[DFT-r2SCAN] Cr0.75Ti0.25B2 (P6/mmm), random alloy: mixing enthalpy ΔH_mix = 15.6 meV per atom, regular-solution coefficient of the mixing energy = 0.250 eV per shared site, crystallographic density D_x = 5.03 g/cc, excess volume relative to Vegard's law = -0.1 %
[r2SCAN+rVV10] W0.938Cr0.062Te2 (P63/mmc), random alloy: mixing enthalpy ΔH_mix = 10.4 meV per atom, regular-solution coefficient of the mixing energy = 0.532 eV per shared site, net spin moment m_s = 0.00 μB/atom, crystallographic density D_x = 9.27 g/cc, excess volume relative to Vegard's law = 0.0 %